Computed values

Compound; Space group; Case; Theory; Remark; Result
the transition state of the gas-phase protolysis Rh(C2H4)2Cp + HCOOH → Rh(C2H4)2(HCOO) + CpH; -; singlet path; ωB97X-D3(BJ); -; "absolute frequency of the imaginary mode 1525 cm⁻¹; net Hirshfeld charge on the first reactant moiety 0.10 e"
monoclinic hafnium(IV) oxide; P2_1/c; Cr substitutional on Hf (Cr_Hf), charge -2, spin 2, about C1 symmetry, nucleus: O with 3 Hf at 2.05 to 2.13 Å, 3.31 Å from the atom with the most spin; DD-PBE0 on HSE06 geometries; -; "isotropic ¹⁷O hyperfine constant A_iso -1.21 MHz; anisotropic ¹⁷O hyperfine coupling constant b (A∥ = a + 2b) -0.53 MHz; Voronoi spin population of the atom 0.013 electrons"
one Xe atom on free-standing graphene with a six-atom hole (one ring) whose 6 rim atoms are replaced by N; -; -; r2SCAN+rVV10; r2SCAN+rVV10 missed its lab check on the few such cases measured; "energy at the translocation transition state relative to the isolated gas species and membrane 2.10 eV; adsorption energy E_ads in the physisorbed state (negative when bound) -0.246 eV; through-plane migration barrier (physisorbed state → TS) 2.35 eV"
NH2-terminated α-cristobalite SiO2(101) (4.9 NH2/nm²); -; inhibitor layer of butanethiol (bound by BuSH + NH2* → C4H9S* + NH3), 1.63 nm² surface unit cell, packing density 0.6 molecules/nm²; r2SCAN+rVV10; "the slab has a lower form; this layer may not form"; "highest occupied level of the slab relative to vacuum -5.67 eV; lowest unoccupied eigenvalue of the slab, aligned to the vacuum level -0.55 eV"
COH_ads → OH_ads + C_ads on TiSi2(021) (C49 phase, Si surface termination, Miller indices for a < c < b); -; -; harmonic transition-state theory on optB88-vdW//rev-vdW-DF2; the same calculation in rev-vdW-DF2 missed its lab check on barriers; "log10(kf/s⁻¹) at 200 °C 10.3; log10(kf/s⁻¹) at 300 °C 10.7; log10(kf/s⁻¹) at 400 °C 10.9; base-10 logarithm of the per-site reverse rate constant in s⁻¹ at 300 °C and unit coverages -6.7"
gas-phase reaction AlH(N(CH3)2)2 → Al(N(CH3)2)2 + H; -; -; optB88-vdW//PBE0-D3(BJ); not checked against measurements; molar enthalpy of reaction at 298 K 354.9 kJ mol⁻¹
dissociation of adsorbed N2H4 into adsorbed NH2NH and H on Cu(111); -; -; harmonic transition-state theory on rev-vdW-DF2; this method missed its lab check on barriers; "log10(kf/s⁻¹) at 200 °C 0.7; log10(kf/s⁻¹) at 300 °C 2.7; log10(kf/s⁻¹) at 400 °C 4.1; base-10 logarithm of the per-site reverse rate constant in s⁻¹ at 300 °C and unit coverages 3.8; log10 of the reactive uptake coefficient per gas-surface collision at T = 300 °C -6.6"
LaNiIn; P-62m; r2SCAN structure; HSE06 + Boltzmann transport with a constant mean free path; not checked against measurements; "transverse orbital magnetoresistance ratio averaged over three axes for field times mean free path of 100 T nm 2.3 %; transverse orbital magnetoresistance ratio averaged over three axes for field times mean free path of 1000 T nm 64 %; orbital Δρ/ρ (B ∥ I, three-axis average, Bℓ = 100 T nm) 1.1 %; orbital Δρ/ρ (B ∥ I, three-axis average, Bℓ = 1000 T nm) 21 %"